r2SCAN+U predicts that the Mg₂MoO₄(1 0 0) surface in Pbca, No. 61 has an E_surf of 1.4 J m⁻².